Calculated properties

| formula | space group | functional | maximum ρλ over the transport axes [×10⁻¹⁶ Ω m²] |
|---|---|---|---|
| MgPd<sub>4</sub>Ga<sub>3</sub> | R3, No. 146 | DFT-r2SCAN | 12.7 |
| VFe<sub>4</sub>Al<sub>3</sub> | P4/mmm, No. 123 | DFT-r2SCAN | 63.3 |